Simulation summary

At the PBEsol on rescaled r2SCAN geometries level, a free-standing (110) slab, 0.61 nm thick, of nickel monoaluminide (Pm3̄m, No. 221) (3 atomic layers thick, top surface covered by an ordered chlorine overlayer at 8.6 atoms nm⁻²) shows a DOS at E_F per conductor atom of 0.426 states/(eV atom).
At the ωB97M-V without VV10//ωB97X-D3(BJ) level, gaseous Se(iPr)2 (name: diisopropylselenium) (remark: not checked against measurements) shows a mean static electronic polarizability ⟨α⟩ of 15.9 Å^3.